Calculated properties

rev-vdW-DF2 gives hexagonal BN (-1% (0001) biaxial strain) (remark: doubtful) a harmonic mean of the directional hole effective masses of 0.919 m_e. rVV10+U gives BaSrZrHfO6 (Pmmm) (remark: doubtful) a harmonic mean of the directional hole effective masses of 1.302 m_e. vdW-DF-C09 gives Sc2Ge2Te5 (P-3m1) a harmonic mean of the directional hole effective masses of 0.766 m_e. PBE gives PbAl2TiO6 (R32) a harmonic mean of the directional hole effective masses of 1.791 m_e. PBEsol predicts that GeZrSi2O8 (I-4m2) has a harmonic mean of the directional hole effective masses of 1.978 m_e. PBEsol gives ScGa2AlO6 (R3) a harmonic mean of the directional hole effective masses of 2.173 m_e. PBEsol gives ZrGe2N4 (R3m) (+3% uniaxial deformation along [0001]) (remark: doubtful) a harmonic mean of the directional hole effective masses of 0.373 m_e. SCAN predicts that HfO2 (P42/nmc) (remark: doubtful) has a harmonic mean of the directional hole effective masses of 1.691 m_e. PBEsol predicts that a sheet of SnGePCl (+1.5% biaxial strain in its plane) has a harmonic mean of the directional hole effective masses of 0.317 m_e, a strain energy per atom of 1.711 meV/atom and a mean normal membrane stress (tension positive) of 1.009 N/m. r2SCAN+D4 gives AlB7N8 (Pmm2) (remark: doubtful) a harmonic mean of the directional hole effective masses of 1.272 m_e. optB88-vdW gives B2NP (Amm2) (at 3 GPa) (remark: doubtful) a harmonic mean of the directional hole effective masses of 0.546 m_e. r2SCAN predicts that Na4SnS4 (P-421c) (-1% uniaxial deformation along [110]) has a harmonic mean of the directional hole effective masses of 1.091 m_e. PBE gives InGaPAs (R3m) (-2% (0001) biaxial strain) (remark: doubtful: the gap is so narrow that the bands may be inverted) a harmonic mean of the directional hole effective masses of 0.053 m_e. revPBE gives Pb8SSe7 (Pmmm) (remark: doubtful) a harmonic mean of the directional hole effective masses of 0.117 m_e. GFN1-xTB (tight binding) predicts that W4SSe7 (Pm) (under biaxial strain of +1% in the (001) plane, other dimensions fixed) has a harmonic mean of the directional hole effective masses of 0.739 m_e, a strain energy per atom of 2.391 meV/atom and a mean biaxial stress (tension positive) of 2.015 GPa. rev-vdW-DF2 predicts that SnGeS2 (Pmc21) (on the lattice of SnGeSe2) (remark: doubtful) has a harmonic mean of the directional hole effective masses of 0.756 m_e. PBEsol gives H2NbBiO6 (R-3) (remark: doubtful) a harmonic mean of the directional hole effective masses of 0.983 m_e. GFN1-xTB (tight binding) predicts that MoSSe (P-6m2) (strained +6.75% in shear between [11-20] and [1-100]) (remark: doubtful) has a harmonic mean of the directional hole effective masses of 1.498 m_e. r2SCAN+rVV10 predicts that an ultrathin sheet of Zr2S3Se (lattice fixed to that of Sn2S3Se) has a harmonic mean of the directional hole effective masses of 0.250 m_e. PBE gives SnGeSiS6 (P2) a harmonic mean of the directional hole effective masses of 1.231 m_e. PBEsol predicts that ScInGa2O6 (P-3m1) has a harmonic mean of the directional hole effective masses of 2.059 m_e. PBEsol predicts that SrCaMg4Sb4 (P2/m) has a harmonic mean of the directional hole effective masses of 0.208 m_e, an isotropic shear modulus μ (Hill approximation) of 27.23 GPa, a Young's modulus (Voigt–Reuss–Hill average) of 67.06 GPa, a Poisson's ratio (Voigt–Reuss–Hill average) of 0.231 and a polycrystalline longitudinal sound velocity of 4.348 km/s. WC predicts that Pb4SeTe3 (P3m1) has a harmonic mean of the directional hole effective masses of 0.354 m_e. GLLB-SC gives rock-salt SrS (Fm-3m) a harmonic mean of the directional hole effective masses of 0.670 m_e. r2SCAN+rVV10 gives Mn2STe (Pm) (+0.75% uniaxial deformation along [100]) a harmonic mean of the directional hole effective masses of 0.773 m_e and a maximum atom-resolved spin moment of 4.083 μ_B. GLLB-SC gives SbBN2 (P-3m1) a harmonic mean of the directional hole effective masses of 0.573 m_e. PBE gives Sc4GaB2N7 (Cm) (lattice fixed to that of Sc4InB2N7) (remark: doubtful) a harmonic mean of the directional hole effective masses of 0.725 m_e. PBEsol gives CaSnZr2O6 (P4/mmm) (remark: doubtful) a harmonic mean of the directional hole effective masses of 1.542 m_e. TPSS predicts that KCuTiN2 (P-4m2) (+1% biaxial strain in the (001) plane) has a harmonic mean of the directional hole effective masses of 1.488 m_e. PBE+U predicts that Pb2ZrTiO6 (Fm-3m) has a harmonic mean of the directional hole effective masses of 0.464 m_e. PBEsol gives Ti3GeO8 (Cm) (-1.5% (100) biaxial strain) (remark: doubtful) a harmonic mean of the directional hole effective masses of 2.451 m_e. PW91 gives LaLuO3 (P3m1) a harmonic mean of the directional hole effective masses of 1.266 m_e.